First-principles data

Within r²SCAN, double perovskite Sr₂EuSbO₆ is found to have a mean atoms-in-molecules (AIM) charge on Sr of 1.62 e, a mean atoms-in-molecules (AIM) charge on Eu of 2.06 e, a mean atoms-in-molecules (AIM) charge on Sb of 3.04 e and a mean atoms-in-molecules (AIM) charge on O of -1.39 e. Sc₃Fe₂Ga₆ (Pnma) was studied in r²SCAN, where its mean atoms-in-molecules (AIM) charge on Sc equals 1.47 e, its mean atoms-in-molecules (AIM) charge on Fe equals -0.26 e and its mean atoms-in-molecules (AIM) charge on Ga equals -0.65 e. Rb2C2 (Pnma) was studied in r²SCAN, where its mean atoms-in-molecules (AIM) charge on Rb equals 0.81 e and its mean atoms-in-molecules (AIM) charge on C equals -0.81 e. SrCa₂YRh (P4/mmm) was studied in r²SCAN, where its mean atoms-in-molecules (AIM) charge on Sr equals 0.86 e, its mean atoms-in-molecules (AIM) charge on Ca equals 1.15 e, its mean atoms-in-molecules (AIM) charge on Y equals 0.28 e and its mean atoms-in-molecules (AIM) charge on Rh equals -3.45 e. Cs2NaGaP2 (Ibam) was studied in r2SCAN+rVV10, where its mean atoms-in-molecules (AIM) charge on Cs equals 0.69 e, its mean atoms-in-molecules (AIM) charge on Na equals 0.80 e, its mean atoms-in-molecules (AIM) charge on Ga equals 0.76 e and its mean atoms-in-molecules (AIM) charge on P equals -1.47 e. Rh₂SnP (P2₁/c) was studied in r²SCAN, where its mean atoms-in-molecules (AIM) charge on Rh equals -0.32 e, its mean atoms-in-molecules (AIM) charge on Sn equals 0.68 e and its mean atoms-in-molecules (AIM) charge on P equals -0.05 e. In₈Ga₃Sn₄ (P-4m2) was studied in r²SCAN, where its mean atoms-in-molecules (AIM) charge on In equals 0.10 e, its mean atoms-in-molecules (AIM) charge on Ga equals -0.13 e and its mean atoms-in-molecules (AIM) charge on Sn equals -0.10 e. Within r²SCAN, B2 YbRu is found to have a mean atoms-in-molecules (AIM) charge on Yb of 1.30 e and a mean atoms-in-molecules (AIM) charge on Ru of -1.30 e. Within r²SCAN, RaSrPdO2F2 (I4mm) is found to have a mean atoms-in-molecules (AIM) charge on Ra of 1.64 e, a mean atoms-in-molecules (AIM) charge on Sr of 1.67 e, a mean atoms-in-molecules (AIM) charge on Pd of 0.76 e, a mean atoms-in-molecules (AIM) charge on O of -1.17 e and a mean atoms-in-molecules (AIM) charge on F of -0.87 e. K2HgSe2 (C2/m) was studied in r2SCAN+rVV10, where its mean atoms-in-molecules (AIM) charge on K equals 0.81 e, its mean atoms-in-molecules (AIM) charge on Hg equals 0.20 e and its mean atoms-in-molecules (AIM) charge on Se equals -0.91 e. Within r2SCAN+U, AgNpO2(SeO3) (P-1) is found to have a mean atoms-in-molecules (AIM) charge on Ag of 0.70 e, a mean atoms-in-molecules (AIM) charge on Np of 2.75 e, a mean atoms-in-molecules (AIM) charge on Se of 2.06 e and a mean atoms-in-molecules (AIM) charge on O of -1.10 e. NaEuAlH₆ (F-43m) was studied in r²SCAN, where its mean atoms-in-molecules (AIM) charge on Na equals 0.87 e, its mean atoms-in-molecules (AIM) charge on Eu equals 1.45 e, its mean atoms-in-molecules (AIM) charge on Al equals 2.35 e and its mean atoms-in-molecules (AIM) charge on H equals -0.78 e.